First-principles data

Crystal	System	Theory	Remark	Stable charge state for E_F from E_V to E_C in Si0.5Ge0.5 [e]
an O vacancy near the interface of SiO2 on Si0.5Ge0.5(001) strained to Si	5.6 Å into the amorphous SiO2 from interface 1, at a site bonded to 2 Si	r2SCAN	one site in one model; shallow levels aren't counted	0.00